Calculated properties

Compound  Space group  Case  Functional  Remark  Result
pristine (-111) facet of m-HfO2  -  O atom (bonded to N, and to Hf of the surface) of intact adsorbed N2O, surface concentration Γ = 0.76 nm⁻²  r2SCAN on r2SCAN+rVV10 geometries  -  Bader charge on O in the ground state -0.42 e
bare (10-10) facet of hexagonal wurtzite ZnO  -  surface O atom (bonded to 3 Zn, and to Hf of the adsorbate; 1.0 Å below the adsorbate-free surface's top heavy atom; one of 2 alike) beside the adsorbed product of the step HfCl3* → HfCl2* + Cl* (earlier: HfCl4 dissociates at its bond to Cl), surface concentration Γ = 0.75 nm⁻²  r2SCAN on r2SCAN+rVV10 geometries  the product may have lower forms  Bader charge on O in the ground state -1.29 e; Bader charge of O with the core hole (hole charge included) -0.81 e
InGaZnO4 (indium gallium zinc oxide)  No. 10  (Si_Ga + N_O) complex, Ga and Zn ordered in rows, charge 0, on the O site with 2 Ga at 1.90 Å and 2 Zn at 1.99 to 2.34 Å, atom: O with 1 Si at 1.66 Å and 2 Zn at 2.03 to 2.05 Å, 1.7 Å from the defect  r²SCAN  -  ground-state Bader charge of O -1.50 e; change in O Bader charge relative to the perfect crystal -0.20 e
Al3Sc intermetallic  No. 221  O_i diffusion, at the highest-energy saddle point for 3D diffusion, O coordinated by 3 Al and 2 Sc  r²SCAN  -  Bader charge on O -1.83 e; V_Bader(O) 12.3 Å³
H–Si(100)(2×1) with one Si–H bond per dimer atom  -  O atom (in C11H21O2; bonded to C, and to Si of the surface; accepting an H bond from O) of reacted 2,2,6,6-tetramethyl-3,5-heptanedione (enol) (turned into C11H21O2 (with H from the slab, on Si)), surface concentration Γ = 0.42 nm⁻²  r2SCAN on r2SCAN+rVV10 geometries  other products may be lower  Bader charge on O in the ground state -1.39 e; Bader charge of O with the core hole (hole charge included) -0.83 e; gain in QTAIM electron population of the adsorbate due to the core hole (exaggerates the charge transfer) 0.21
bare Cu(111) surface  -  O atom (in MoO2; bonded to Mo, and to Cu of the surface) of the adsorbed product of the step MoO2Cl* → MoO2* + Cl* (earlier: MoO2Cl2 dissociates at its bond to Cl), surface concentration Γ = 1.14 nm⁻²  r2SCAN on r2SCAN+rVV10 geometries  the product may have lower forms  Bader charge on O in the ground state -0.93 e; Bader charge of O with the core hole (hole charge included) -0.67 e; gain in QTAIM electron population of the adsorbate due to the core hole (exaggerates the charge transfer) 0.88
rhombohedral LaAlO3  -  V_Al, charge state -3  r²SCAN  -  O Bader charge averaged over 6 atoms located 2.1 Å from the center of the defect -1.45 e; La Bader charge averaged over 8 atoms located 3.1 Å from the center of the defect 2.13 e; Al Bader charge averaged over 3 atoms located 3.8 Å from the center of the defect 2.51 e
low quartz (SiO2)  -  (V_Si + F_O) complex, charge state +1  r²SCAN  -  Bader charge of one O atom 2.3 Å from the defect center -0.04 e; partial charge q from Bader analysis of one O atom 2.7 Å away from the defect center, the lower in signed value of 2 types there -0.82 e; net Bader charge of one oxygen atom located 2.7 Å from the center of the defect, for the higher-valued of 2 kinds of site there -0.76 e; Bader charge of one O atom 2.8 Å from the defect center -1.60 e; Bader charge of one Si atom 3.0 Å from the defect center 3.21 e; Bader charge of one O atom 3.0 Å from the defect center -1.60 e
hydroxylated alpha-phase Al2O3 (0001) with 15.3 × 10¹⁴ bridging OH groups per cm²  -  O atom (in Cl3MoO; bonded to Mo) of the adsorbed product of the step O-H* + MoOCl4 → O-MoOCl3* + HCl, surface concentration Γ = 0.73 nm⁻²  r2SCAN on r2SCAN+rVV10 geometries  the product may have lower forms  Bader charge on O in the ground state -0.70 e
pristine InP (110) facet  -  O atom (in ClMoO2; bonded to Mo, and to In of the surface; one of 2 alike) of the adsorbed product of the step MoO2Cl2 → MoO2Cl* + Cl*, surface concentration Γ = 0.68 nm⁻²  r2SCAN on r2SCAN+rVV10 geometries  the product may have lower forms  Bader charge on O in the ground state -0.92 e
monoclinic ZrO2(010) between TiN(001) electrodes with 5.5 more O per nm²  -  O atom (bonded to 2 Ti at 1.99 to 2.14 Å and 2 Zr at 2.17 to 2.23 Å; 1.8 Å into the monoclinic ZrO2(010) from the electrode's outer plane) in a stack  r²SCAN  one small model of the interface  Bader charge on O in the ground state -1.26 e; core-hole-induced increase in on-site electron occupation for bands within about 1 eV of EF 0.00
HfZrO4 (hafnium zirconium oxide)  No. 7  Au_Hf, polar orthorhombic phase, alternating Hf/Zr (001) layers, charge state -3  r²SCAN  -  Bader charge of one O atom 2.1 Å from the defect center -1.20 e; Bader charge of one O atom 2.3 Å from the defect center -1.19 e; O Bader charge averaged over 2 atoms located 2.4 Å from the center of the defect -1.26 e; Bader charge of one O atom 2.6 Å from the defect center -1.29 e; Bader charge of one O atom 2.8 Å from the defect center -1.27 e; Bader charge of one O atom 2.9 Å from the defect center -1.30 e
monoclinic ZrO2  No. 14  (V_O + Ge_Zr) complex, 0 charge state, on the oxygen site with 3 zirconium neighbors between 2.05 and 2.16 Å  r²SCAN  -  Bader charge of one O atom 4.0 Å from the defect center -1.37 e; Bader charge of one Zr atom 4.3 Å from the defect center 2.67 e; Bader charge of one O atom 5.0 Å from the defect center -1.30 e; Bader charge of one O atom 5.1 Å from the defect center -1.35 e
beta-Ga2O3  -  Pb_Ga, +1 charge state, on the gallium site with 6 oxygen neighbors between 1.94 and 2.07 Å  r²SCAN  -  O Bader charge averaged over 3 atoms located 2.1 Å from the center of the defect -1.22 e; O Bader charge averaged over 3 atoms located 2.2 Å from the center of the defect -1.25 e; Ga Bader charge averaged over 2 atoms located 3.1 Å from the center of the defect 2.00 e; Ga Bader charge averaged over 2 atoms located 3.2 Å from the center of the defect 2.00 e; Bader charge of one O atom 3.3 Å from the defect center -1.30 e; Ga Bader charge averaged over 4 atoms located 3.4 Å from the center of the defect 1.91 e
cubic In2O3  -  (O_i + H_i) complex, charge -1, atom: O with 4 In at 2.03 to 2.53 Å and 1 O at 2.44 Å, 2.4 Å from the defect  r²SCAN  -  ground-state Bader charge of O -1.28 e; change in O Bader charge relative to the perfect crystal 0.01 e
an extra O atom in amorphous Ti35Si22N43  -  in one cell, at the highest saddle of the easiest endless path, with nearby atoms Si 1.70, Ti 1.98, Ti 2.09 Å away  r²SCAN  a learned potential made the glass  Bader charge on O -1.49 e; approximate partial volume of O 3.8 Å³; change in the cell's magnetic moment on adding O 1.14 μB; maximum host-atom displacement (Si atom) 0.76 angstrom
MgO (magnesium oxide)  -  (H_i + B_Mg) complex, charge +2, atom: O with 1 H at 0.98 Å and 5 Mg at 2.14 to 2.19 Å, 1.0 Å from the defect  r²SCAN  -  ground-state Bader charge of O -1.52 e; change in O Bader charge relative to the perfect crystal 0.15 e
amorphous SiO2 between TaN(001) electrodes with 4.0 more O per nm²  -  O atom (bonded to 1 Si at 1.65 Å and 1 Ta at 1.92 Å with an angle of 156°; 2.2 Å into the amorphous SiO2 from the electrode's outer plane) in a stack  r²SCAN  one small model of the interface  Bader charge on O in the ground state -1.43 e; core-hole-induced increase in on-site electron occupation for bands within about 1 eV of EF -0.01
hydroxylated anatase TiO2(001) at a terminal OH coverage of 4.7 nm⁻²  -  surface O atom (bonded to H and Ti; accepting an H bond from O, donating an H bond to O; 0.1 Å below the surface's top heavy atom; O-Ti 1.77 Å; one of 3 alike)  r2SCAN on r2SCAN+rVV10 geometries  the real surface's full reconstruction is left out  Bader charge on O in the ground state -1.21 e; Bader charge of O with the core hole (hole charge included) -0.76 e; initial-state ΔBE(O 1s) range across like atoms (max − min) 0.16 eV
(2×2)-O/Ru(0001) (0.25 ML, hcp hollow)  -  O atom (bonded to C) of intact adsorbed CO, surface concentration Γ = 0.99 nm⁻²  r2SCAN on r2SCAN+rVV10 geometries  -  Bader charge on O in the ground state -1.12 e; Bader charge of O with the core hole (hole charge included) -0.71 e; gain in QTAIM electron population of the adsorbate due to the core hole (exaggerates the charge transfer) 0.89
NH2- and NH-covered beta-phase Si3N4(0001) (6.0 and 6.0 per nm², respectively)  -  O atom (in C10H14IrO4; bonded to C and Ir; one of 4 alike) of the adsorbed product of the step N-H* + Ir(acac)3 → N-Ir(acac)2* + Hacac, surface concentration Γ = 0.67 nm⁻²  r2SCAN on r2SCAN+rVV10 geometries  the product may have lower forms  Bader charge on O in the ground state -1.11 e; initial-state ΔBE(O 1s) range across like atoms (max − min) 0.38 eV
pristine hexagonal La2O3(0001)  -  surface O atom (bonded to H and 3 La; 0.4 Å above the adsorbate-free surface's top heavy atom) beside reacted acetic acid (split into C2H3O2 (on La) and H (on O)), surface concentration Γ = 0.83 nm⁻²  r2SCAN on r2SCAN+rVV10 geometries  other products may be lower  Bader charge on O in the ground state -1.38 e